{"compound": "triclinic C11H12BrClN2O2", "space_group": "P-1, triclinic", "method": "r2SCAN+rVV10", "nearest neighbours (C–Br) [Å]": 1.90, "nearest neighbours (H–Cl) [Å]": 2.16}